{"formula": "W(110) (clean surface)", "case": "reaction C4H10O3P* + H2 → BuPO3H2 + H* at a full inhibitor layer of butylphosphonic acid (bound by BuPO3H2 → PC4H10O3* + ½ H2; 5.4 per nm²), in-plane cell area 1.48 nm², pressure of the gas 10 Pa", "xc": "transition-state theory on r2SCAN+rVV10", "remark": "this method missed its lab check on layers' densities and losses", "log10 of the rate constant of desorption of the gaseous product in s⁻¹ (250 °C)": 4.1, "log10 of the reaction probability per collision (250 °C)": -22.1}
{"formula": "oxidative attack of aqueous HO2⁻ on the Ge–Si bond of the GeH(OH)2–SiH3 cluster model of SiGe", "case": "3 extra explicit H2O, [etchant] = 1 M, multistep oxidation pathway", "xc": "PBE0-D3(BJ)/SMD//B3LYP-D4", "remark": "this method missed its lab check; ωB97M-V's barriers for Ge and SiGe are far above those from measured etch rates", "Gibbs energy barrier at 25 °C (largest rise from the reactants or any minimum reached first) [kJ/mol]": 25.4, "log10 of the Eyring rate per bond in s⁻¹ (25 °C, 1 mol/L of etchant)": 8.3}
{"formula": "bare copper(111) versus amorphous SiO2, OH coverage 4.1 nm⁻²", "case": "initial uptake of HfCl4 after the inhibitor 1,2,4-triazole (100 Pa; a layer with a one-molecule gap in each cell wherever it stays), gas-phase precursor at a pressure of 10 Pa", "xc": "transition-state theory on r2SCAN+rVV10 (no better than guessing on published processes)", "remark": "this method missed its lab check on sticking probabilities; first steps on ideal surfaces, not a film's selectivity; one patch of a glass that a learned potential made; the limits are for a further step that takes 1 s or no time; the slab has a lower form; this approach missed its lab check on selectivity; uptake on Cu(111) may be too high", "lower limit of log10 of the uptake rate on Cu(111) over that on SiO2 (350 °C)": -2.6, "upper limit of log10 of the uptake rate on Cu(111) over that on SiO2 (350 °C)": 0.0}
{"formula": "the aqueous cleavage of the Si-O bond of Si(OSiH3)F2-OSiH3 (a cluster model of SiO2) by H3PO4 with H3O⁺", "case": "3 further explicit waters, etchant at 1 mol/L, its parts already together, associative path", "xc": "ωB97M-V/SMD//B3LYP-D4", "remark": "this method missed its lab check", "Gibbs energy of the reactant complex relative to the separated reactants (25 °C) [kJ/mol]": 23.7, "Gibbs energy of the first intermediate relative to the separated reactants (adduct, 25 °C) [kJ/mol]": 54.3, "Gibbs energy of the second intermediate relative to the separated reactants (adduct, 25 °C) [kJ/mol]": 47.9, "Gibbs energy of the third intermediate relative to the separated reactants (adduct, 25 °C) [kJ/mol]": 57.6, "Gibbs energy of the third transition state relative to the separated reactants (Si-O breaks, 25 °C) [kJ/mol]": 61.8, "Gibbs energy of the product complex relative to the separated reactants (25 °C) [kJ/mol]": 40.6}